Formula, Case, Theory, Remark, Activation energy for migration [eV], "Pressure derivative of the migration barrier, dE_m/dP [Å^3]", Rate of change of the diffusion barrier with equibiaxial tensile strain in the (001) plane [meV/%], "Lowest (signed) strain coefficient of the migration energy among orientations, under uniaxial tension along [110] [meV/%]", "Maximum strain derivative of the migration barrier over orientations, uniaxial stress along [110] (tensile strain positive) [meV/%]"
gallium phosphide, "interstitial helium (He_i) diffusion, path: the lowest for long-range travel, charge 0", r²SCAN, not checked against measurements, 0.78, 2.5, -15, -27, 12